Calculated properties

We ran DFT (PBEsol) on Ca₂In (Pnma) (+1% isotropic strain within the (001) plane) and found that its density of states within about 0.4 eV of the Fermi energy is 0.801 states/eV per atom, its total energy per atom referenced to zero strain is 0.800 meV/atom and its average in-plane stress (tensile positive) is 0.603 GPa.
When TaRe₃Se₆Te₂ (P6̄m2) is calculated with rev-vdW-DF2, the density of states within about 0.4 eV of the Fermi energy is 0.827 states/eV per atom, the spin polarization near the Fermi level is 1.24 % and the largest local spin magnetic moment μ_spin is 0.082 μ_B.
When Au₁₂InSn₂ (I4/m) is calculated with TM, the density of states within about 0.4 eV of the Fermi energy is 0.272 states/eV per atom.
We ran r2SCAN meta-GGA on Ba₄NiBiO₈ (Cmmm) (+1.5% axial strain in the [001] direction) and found that its density of states within about 0.4 eV of the Fermi energy is 0.147 states/eV per atom, its total energy per atom referenced to zero strain is 1.552 meV/atom and its axial stress under uniaxial loading (tensile positive) is 2.289 GPa.
When TiTa₂VS₈ (P2/m) (at the lattice parameters of HfTa₂VS₈) is calculated with r2SCAN+D3(BJ), the density of states within about 0.4 eV of the Fermi energy is 0.436 states/eV per atom, the spin polarization near the Fermi level is 33.90 % and the largest local spin magnetic moment μ_spin is 1.669 μ_B.
We ran vdW-DF2 on HfZr₂Ni₄Ge₄ (Immm) (uniaxial strain ∥ [100]: +1%, transverse dimensions constant) and found that its density of states within about 0.4 eV of the Fermi energy is 0.449 states/eV per atom.
We ran DFT (PBEsol) on Ru₆Sn₅P (Immm) and found that its density of states within about 0.4 eV of the Fermi energy is 0.607 states/eV per atom, its G_H is 57.99 GPa, its VRH-averaged elastic modulus E is 158.7 GPa, its Poisson's ratio (Voigt–Reuss–Hill average) is 0.368, its isotropic aggregate V_P is 5.070 km/s and its polycrystalline transverse sound velocity is 2.314 km/s.
We ran optB88-vdW on Ba₃FeTa₂O₉ (P3̄m1) (+3% isotropic strain within the (0001) plane) and found that its density of states within about 0.4 eV of the Fermi energy is 0.211 states/eV per atom, its spin polarization near the Fermi level is -100 % and its largest local spin magnetic moment μ_spin is 3.602 μ_B.
We ran DFT-LDA on Cu₉Ni₂Au (P4/mmm) (at the lattice parameters of Pd₉Ni₂Au) and found that its density of states within about 0.4 eV of the Fermi energy is 0.699 states/eV per atom.
We ran DFT (PBEsol) on CaAg₂Se₄ (I4₁/a) and found that its density of states within about 0.4 eV of the Fermi energy is 0.316 states/eV per atom.
When WAlS₄ (Pmmm) is calculated with r2SCAN meta-GGA, the density of states within about 0.4 eV of the Fermi energy is 0.390 states/eV per atom.
We ran MS1 on CoFe₃N₄ (Fmm2) and found that its density of states within about 0.4 eV of the Fermi energy is 0.394 states/eV per atom.